Relaxed structures from a DFT study of an ordered monolayer of the carboxylic acid C13H26O2 (R-COOH → RCOO* + H*, R = dodecyl, H* on a surface anion) on bare rutile TiO2(110)

They can include metastable forms, forms that only their symmetry keeps from distorting, and reference structures, such as a clean host or a free molecule. Many lattices were held, and may come from another functional. Learned potentials proposed many of the starting structures, and made any amorphous part.

A slab (13 C, 30 H, 28 O and 12 Ti atoms), relaxed in rev-vdW-DF2 with the first 18 atoms held:
83
Lattice="-6.2106 3.4867 0 -4.7614 -3.4867 0 0 0 48" pbc="T T F"
H -10.278 0.504 1
H -7.898 2.247 1
H -7.152 -0.232 1.433
H -4.771 1.511 1.433
O -8.488 1.582 1.391
O -6.107 3.325 1.391
O -6.676 -0.872 2.001
O -4.296 0.872 2.001
Ti -2.381 -1.743 3.27
O -4.321 -1.591 3.27
O -9.032 -0.152 3.27
Ti -5.486 0 3.27
Ti 0 0 3.27
O -1.94 0.152 3.27
O -6.651 1.591 3.27
Ti -3.105 1.743 3.27
O -6.676 -0.872 4.538
O -4.296 0.872 4.538
O -10.957 -0.006 5.312
O -8.568 1.737 5.313
Ti -9.761 0.876 6.531
Ti -4.276 0.868 6.543
O -4.718 -1.03 6.557
O -8.608 -0.731 6.555
O -2.343 0.708 6.563
O -6.217 1.024 6.558
Ti -7.374 2.608 6.556
Ti -6.664 -0.875 6.681
O -10.946 -0.009 7.871
O -8.58 1.728 7.872
O -4.289 0.869 8.541
O -6.675 -0.853 8.554
Ti -4.774 -3.465 9.789
O -1.939 0.168 9.763
O -6.641 1.575 9.83
Ti -8.584 1.734 9.797
O -4.31 -1.609 9.925
O -9.019 -0.138 9.943
Ti -5.441 0.067 9.882
Ti -3.159 1.7 9.894
O -4.277 0.858 11.074
O -6.63 -0.917 11.198
H -6.138 -1.519 11.793
O -2.111 -1.526 11.841
O -0.336 -0.112 11.827
C -1.203 -0.854 12.426
H -8.433 -0.146 13.584
C -7.306 2.594 13.927
H -6.274 2.265 14.142
H -3.129 -1.495 14.338
H -1.14 0.16 14.268
C -8.112 0.22 14.576
H -7.033 -0.018 14.665
H -4.397 1.091 14.687
C -8.319 1.736 14.673
H -2.051 -1.463 15.739
C -8.886 -0.486 15.691
H -9.941 -0.157 15.657
C -4.073 1.474 15.676
H -3.024 1.138 15.8
H -5.187 -1.093 15.894
H -5.991 1.186 16.636
H -8.507 -0.129 16.67
C -4.942 0.866 16.782
C -4.881 -0.658 16.867
H -3.832 -0.973 17.021
H -1.18 0.277 17.081
H -6.802 -0.96 17.83
H -4.634 1.295 17.757
C -5.745 -1.254 17.98
C -5.645 -2.778 18.058
H -4.587 -3.068 18.205
H -8.11 1.622 18.239
H -5.444 -0.815 18.952
H -2.798 0.362 19.011
C -1.736 0.083 19.162
C -7.827 2.046 19.221
H -6.766 1.772 19.372
H -1.444 0.512 20.14
H -3.539 -1.834 20.175
H -8.586 0.314 20.322
C -8.683 1.412 20.316
H -8.389 1.779 21.313

A slab (13 C, 30 H, 28 O and 12 Ti atoms), relaxed in rev-vdW-DF2 with the first 18 atoms held:
83
Lattice="-6.2106 3.4867 0 -4.7614 -3.4867 0 0 0 48" pbc="T T F"
H -10.278 0.504 1
H -7.898 2.247 1
H -7.152 -0.232 1.433
H -4.771 1.511 1.433
O -8.488 1.582 1.391
O -6.107 3.325 1.391
O -6.676 -0.872 2.001
O -4.296 0.872 2.001
Ti -2.381 -1.743 3.27
O -4.321 -1.591 3.27
O -9.032 -0.152 3.27
Ti -5.486 0 3.27
Ti 0 0 3.27
O -1.94 0.152 3.27
O -6.651 1.591 3.27
Ti -3.105 1.743 3.27
O -6.676 -0.872 4.538
O -4.296 0.872 4.538
O -10.956 -0.006 5.314
O -8.572 1.744 5.314
Ti -6.662 -0.874 6.541
Ti -9.759 0.873 6.536
O -4.726 -1.031 6.559
O -8.597 -0.72 6.552
O -2.338 0.715 6.564
O -6.231 1.017 6.555
Ti -7.377 2.617 6.555
Ti -4.283 0.872 6.682
O -10.944 -0.006 7.876
O -8.578 1.728 7.874
O -6.668 -0.861 8.543
O -4.308 0.892 8.556
Ti -2.39 -1.699 9.793
Ti -10.947 0.003 9.802
O -1.941 0.172 9.759
O -6.633 1.59 9.846
Ti -7.8 -1.69 9.894
O -4.298 -1.594 9.926
Ti -5.557 -0.006 9.888
O -9.037 -0.144 9.951
O -6.657 -0.884 11.075
O -4.25 0.821 11.199
O -2.184 -1.405 11.843
H -3.809 0.166 11.78
O -0.277 -0.175 11.851
C -1.204 -0.816 12.439
H -4.895 -1.657 13.718
C -7.394 2.544 13.941
H -7.242 1.463 14.135
H -2.206 -0.726 14.293
H -10.117 -0.315 14.298
C -5.167 -2.083 14.701
C -0.155 -0.11 14.696
H -6.248 -1.879 14.836
H -4.116 0.524 14.858
H -6.367 3.019 15.743
H -3.319 -1.73 15.762
C -4.375 -1.406 15.822
C -4.436 0.121 15.84
H -5.486 0.448 15.97
H -8.098 -0.8 16.063
H -4.738 -1.789 16.797
H -2.516 0.412 16.798
C -3.568 0.725 16.949
C -8.399 -1.237 17.036
H -7.341 1.32 17.24
H -4.689 2.557 17.19
H -3.871 0.29 17.922
H -6.481 -0.926 18.002
C -7.539 -0.633 18.148
C -7.642 0.892 18.218
H -0.407 -0.026 18.382
H -8.701 1.181 18.357
H -7.84 -1.067 19.122
H -5.736 1.24 19.188
C -6.797 1.525 19.324
C -0.7 -0.436 19.367
H -1.76 -0.155 19.506
H -9.756 -0.045 20.337
H -7.102 1.108 20.304
H -4.7 -2.181 20.45
C -4.612 -3.279 20.462
H -6.37 3.344 21.46
